Compound & Space group & Case & Functional & Computed minimum direct energy gap [eV] \\
\hline
SnHfS$_4$ & P3m1, trigonal & under biaxial strain of -1.5% in the (0001) plane & PBE0-1/3 & 3.780 \\